formula, case, theory, remark, quadrupole coupling C_Q of ¹⁷O [MHz]
"gallium zinc oxide (amorphous, 5 Ga per 1 Zn)", "O atom (bonded to 2 Ga and 1 Zn at 1.82 to 2.06 Å) (the lower in coupling of 2 such), pristine structure from quench run 4", r²SCAN with semicore states, such values missed their lab check; a learned potential made the glass, -3.40